Simulation summary

[r2SCAN meta-GGA] Dy₃NiGaSe₇ [No. 173]: compression modulus = 58 GPa
[r2SCAN meta-GGA] YCo₆Ga₆ [No. 71]: modulus of rigidity = 76 GPa, modulus of elasticity in tension = 192 GPa
[the RPA on formation and cohesion (on r2SCAN's orbitals)] alpha-SrSiO3 [C2/c]: formation energy E_f at the RPA level = -3.32 eV/atom, RPA atomization energy per atom = 5.99 eV/atom [observed: formation enthalpy -1633.9 kJ/mol, or -3.3868 eV/atom (298 K)]
[r2SCAN meta-GGA] Lu₃MgCo₂ [No. 123]: magnetic moment per atom = 0.20 μB per atom
[r2SCAN meta-GGA] NiAs-type NbS: formation energy from the elements = -1.07 eV/atom
[r2SCAN meta-GGA] Rb₂KSbBr₆ [No. 225]: atomic volume = 40.5 A^3/atom
[r2SCAN meta-GGA] tetragonal Fe3B [I-4]: compression modulus = 194 GPa
[r2SCAN meta-GGA] Ca₂BiMnO₆(001) [No. 2]: surface formation energy = 0.97 J m⁻²